{"formula": "Zr2Ta3", "sg": "P42/mnm", "case": "no spin", "xc": "r2SCAN meta-GGA", "calculated band gap [eV]": 0.00}
{"formula": "Ag2MgGeO4", "sg": "I-4", "xc": "HSE06 hybrid DFT", "calculated band gap [eV]": 1.98}